[revPBE] AlIn3P4 (P-43m) (remark: doubtful: it includes the strain energy of another functional's geometry): ΔE_mix vs. F-43m InP and F-43m AlP = 11.68 meV atom⁻¹
[DFT-HSE06] ordered Al0.5In0.5P (P-4m2) (remark: doubtful: it includes the strain energy of another functional's geometry): ΔE_mix vs. F-43m InP and F-43m AlP = 13.02 meV atom⁻¹